| Crystal | Case | Functional | Remark | Result |
|---|---|---|---|---|
| amorphous SiO2 surface bearing 4.1 OH groups per nm² | reaction [C2H3O2]* + Ru(dmbd)(CO)3 → [C2H3O2]Ru(dmbd)(CO)2* + CO (Ru(dmbd)(CO)3 = tricarbonyl(2,3-dimethylbutadiene)ruthenium) at a full inhibitor layer of acetic acid (bound by AcOH + OH* → C2H3O2* + H2O; 3.4 per nm²), less one molecule per cell,, 1.45 nm² periodic slab model | optB88-vdW//r2SCAN+rVV10 | not checked against measurements; an unconfirmed saddle; one patch of a glass that a learned potential made; the slab has a lower form | transition-state energy (relative to the separated reactants) 0.79 eV; activation barrier (from the adsorbed state) 1.76 eV |
| bare Ru(0001) | reaction [C4H9S]* + HfCp(OMe)3 → OMe* + [C4H9S]Hf(C5H5)(OMe)2 (HfCp(OMe)3 = (cyclopentadienyl)trimethoxohafnium) at a full inhibitor layer of butanethiol (bound by BuSH → C4H9S* + ½ H2; 5.7 per nm²), less one molecule per cell,, 1.57 nm² cell | r2SCAN+rVV10 | not checked against measurements; from a constrained structure, not a true saddle; the true top may be higher | transition-state energy (relative to the separated reactants) 2.06 eV; activation barrier (from the adsorbed state) 2.79 eV |
| amorphous Al2O3 surface bearing 7.2 OH groups per nm² | reaction O-H* + acetone → O-(acetone·H)*, 1.11 nm² periodic slab model | r2SCAN+rVV10 | this method missed its lab check on barriers; one patch of a glass that a learned potential made; the slab has a lower form | transition-state energy (relative to the separated reactants) 0.00 eV |
| bare W(110) slab | reaction Hf(NMe2)4 → Hf(NMe2)3* + NMe2* (Hf(NMe2)4 = tetrakis(dimethylamido)hafnium) at a full inhibitor layer of C6H6 (bound by C6H6 → C6H5* + ½ H2; 2.7 per nm²), 1.48 nm² periodic slab model | r2SCAN+rVV10 | not checked against measurements; from a constrained structure, not a true saddle; the inhibitors move aside, over an unknown barrier | transition-state energy (relative to the separated reactants) 2.04 eV; activation barrier (from the adsorbed state) 3.00 eV; shift of the transition-state energy by the inhibitor (inhibited less uninhibited surface, each at its best site) 5.63 eV |
| amorphous Si3N4 film surface with NH2 and NH site densities of 4.3 and 4.3 nm⁻², respectively | reaction N-H* + Mo(PhEt)2 → N-Mo(PhEt)(PhEt·H)* (Mo(PhEt)2 = bis(ethylbenzene)molybdenum), 1.16 nm² periodic slab model | HSE06-D3(BJ)//r2SCAN+rVV10 | r2SCAN+rVV10 missed its lab check on barriers; a lower path may exist; a structure isn't fully relaxed; its edge-sharing tetrahedra may be unusually reactive; one patch of a glass that a learned potential made; the slab has a lower form | transition-state energy (relative to the separated reactants) 0.85 eV |